DFT results

CoAl in Pm-3m, O atoms randomly occupying interstitial sites, c = 2.8/100 per lattice site | PBEsol (remark: the interstitials may not be on their most stable site) | typical O–O nearest-neighbor distance 4.19 Å | typical nearest-neighbor distance from O to Al 1.87 Å | typical nearest-neighbor distance from O to Co 1.83 Å | typical Al–Al nearest-neighbor distance 2.80 Å | typical nearest-neighbor distance from Al to Co 2.43 Å | typical Co–Co nearest-neighbor distance 2.81 Å
TaN in P-6m2, O randomly substituted for N, 12% of N sites, equivalent to 5.9 per 100 total lattice sites | PBEsol | typical O–O nearest-neighbor distance 2.91 Å | typical nearest-neighbor distance from O to N 2.88 Å | typical nearest-neighbor distance from O to Ta 2.23 Å | typical N–N nearest-neighbor distance 2.88 Å | typical nearest-neighbor distance from N to Ta 2.20 Å | typical Ta–Ta nearest-neighbor distance 2.87 Å
non-crystalline Mo₅₄Si₃₆O₁₀, quenched from the melt | PBEsol (remark: a learned potential made the glass) | typical nearest-neighbour O–O separation 2.48 Å | typical distance from O to its nearest Si neighbor 1.81 Å | typical distance from O to its nearest Mo neighbor 2.04 Å | typical nearest-neighbour Si–Si separation 2.53 Å | typical distance from Si to its nearest Mo neighbor 2.47 Å | typical nearest-neighbour Mo–Mo separation 2.62 Å
Al₃Nb in I4/mmm, O atoms randomly occupying interstitial sites, 12.0 point defects per 100 sites of the D0₂₂ lattice | PBEsol | typical O–O nearest-neighbor distance 2.52 Å | typical nearest-neighbor distance from O to Nb 2.20 Å | typical nearest-neighbor distance from O to Al 1.88 Å | typical Nb–Nb nearest-neighbor distance 3.82 Å | typical nearest-neighbor distance from Nb to Al 2.70 Å | typical Al–Al nearest-neighbor distance 2.68 Å